Q: What does r²SCAN give for the Ti-Mn-Fe-Ru compound Ti10Mn8FeRu (I4/mmm, No. 139) (remark: doubtful)?
A: The theoretical density is 6.498 g/cm^3, the mean NN distance is 2.606 Å, the lattice parameter a is 4.263 Å, the lattice parameter c is 30.23 Å, the average nearest-neighbor distance around Fe (CN = 8) is 2.612 Å and the average nearest-neighbor distance around Ru (CN = 8) is 2.612 Å.

Q: What does HSE give for the point defect Vac(Pt)^{0} in Ti-Pt-Ga compound Ti3Pt2Ga (P4/mmm, No. 123) (24-atom cell, from the pure elements) (remark: doubtful: it includes the strain energy of another functional's geometry)?
A: The formation energy is 3.52 eV.

Q: What does r²SCAN give for the (100) face of yttrium molybdenum oxide YMoO3 (Pnma, No. 62) (11.8 Å film) (remark: not the ground state)?
A: The highest spin magnetic moment among all atomic sites is 1.859 Bohr magnetons.

Q: What does r²SCAN give for the point defect Na(Rb) (next to 4 Au and 2 Br) in rubidium gold bromide Rb3AuBr2 (I4/mmm, No. 139) (1 in 15)?
A: The lattice parameter a is 4.863 Å, the lattice parameter c is 20.64 Å, the average bond length at the dopant site (6 nearest neighbors) is 3.171 Å and the volumetric strain based on volume per atom is -2.649 %.

Q: What does GGA-PBEsol give for the point defect Ga(Ge) (next to 3 S) in Ge5SSe3Te (R3m, No. 160) (1 in 20)?
A: The substitution energy E_sub is -0.20 eV.

Q: What does r²SCAN+D3(BJ)-ATM give for the (110) face of Ti-Au-Zn compound TiAu3Zn2 (P4/mmm, No. 123) (8.6 Å film)?
A: The magnetization M is 0.20 μB/atom.

Task: estimate the HSE result for the (100) face of Fe-Co-Sn compound FeCoSn4 (I422, No. 97) (12.6 Å film).
Answer: calculated band gap 0.00 eV

Task: estimate the r²SCAN result for TiVCoAl (F-43m) (remark: doubtful).
Answer: electron effective mass m* 2.28 m₀

Q: What does PET-MAD-S 1.6+D3(BJ) (machine-learned potential) give for the (11-20) face of lutetium bismuth oxide LuBiO3 (R3c, No. 161) (11.8 Å film)?
A: The surface energy σ is 1.32 J/m^2.

Q: What does r²SCAN give for the point defect Vac(Sc)^{0} (site 5 of 6) in yttrium scandium gallium nitride YSc6GaN8 (Pmm2, No. 25) (32-atom cell)?
A: The average outward breathing displacement of the defect's nearest neighbours is 0.097 Å and the displacement d_max of the most displaced host atom is 0.567 Å.

Q: What does r²SCAN give for the point defect Vac(Zn)^{0} (site 1 of 2) in potassium zinc oxide K2Zn3O4 (C2/c, No. 15) (36-atom cell, from the pure elements)?
A: The formation energy is 4.66 eV.

Task: estimate the LDA result for CoPt2Cu2 (R-3m) (remark: doubtful: it includes the strain energy of another functional's geometry).
Answer: formation energy -0.02 eV atom⁻¹

Q: What does r²SCAN give for a sheet of Ga2SeS (Imm2) (2 layers)?
A: The calculated band gap is 2.25 eV.

Task: estimate the HSE result for the calcium indium oxide Ca3InO (Pm-3m, No. 221).
Answer: density of electronic states g(E) within roughly 0.4 eV on either side of the Fermi level 0.379 states/eV per atom

Task: estimate the r²SCAN result for NiSrTeO6 (11-20) (P312, No. 149) (10.0 Å film) (remark: doubtful: the cells may be in different spin or electronic states, so their differences needn't come from the stated change).
Answer: surface energy σ 1.47 J/m^2

Task: estimate the LDA result for AgCsTeS3 (P21/c, No. 14) (remark: doubtful: it includes the strain energy of another functional's geometry).
Answer: formation energy -0.48 eV atom⁻¹